Calculated properties

1. ZrNi2Si2 in I4/mmm: DFT (LDA) (remark: doubtful: it includes the strain energy of another functional's geometry) formation energy from the elements -0.91 eV atom⁻¹
2. Co2ZrTi2Ge4 in C2/m: DFT-PBEsol formation energy from the elements -0.62 eV atom⁻¹
3. Mg6PtAg2 in P-3m1: MS-PBEl (remark: doubtful: it includes the strain energy of another functional's geometry) formation energy from the elements -0.32 eV atom⁻¹
4. SrNiTeO6 in P312: r2SCAN+rVV10 formation energy from the elements -1.71 eV atom⁻¹
5. ScCo2Al in Pm-3m: MACE-MPA-0 (machine-learned potential) formation energy from the elements -0.46 eV atom⁻¹
6. fergusonite LuNbO4: DFT-r2SCAN formation energy from the elements -3.43 eV atom⁻¹
7. KLi2As in R-3m: DFT-r2SCAN formation energy from the elements -0.72 eV atom⁻¹
8. Y2Al3 in Cmcm: DFT-PBEsol formation energy from the elements -0.48 eV atom⁻¹
9. IrSF in P3m1, two-dimensional structure, 1 layer: r2SCAN+D3(BJ) formation energy from the elements -0.92 eV atom⁻¹
10. Cu2BiO4 in I41/a: DFT-HSE06 (remark: doubtful: it includes the strain energy of another functional's geometry) formation energy from the elements -0.70 eV atom⁻¹
11. ZrSe2Br2 in P-1, two-dimensional structure, 1 layer: DFT-r2SCAN (remark: doubtful: it includes the strain energy of another functional's geometry) formation energy from the elements -1.37 eV atom⁻¹
12. PbO2 in Pnma: AM05 (remark: doubtful: it includes the strain energy of another functional's geometry) formation energy from the elements -0.71 eV atom⁻¹; vs experimental value: PbO2 (P42/mnm): formation enthalpy -66.3 kcal/mol (298 K)